## rhombohedral ordered InAs₀.₈₇₅Sb₀.₁₂₅ (R3, No. 146), neutral arsenic-on-indium antisite defect (site 2 of 4), 32-atom supercell, elemental reference states
HSE06 results
remark: doubtful: it includes the strain energy of another functional's geometry
formation energy: 0.98 eV

## orthorhombic ScTa₆Nb₂ (Immm, No. 71)
r²SCAN results
volume: 18.5 Å³ per atom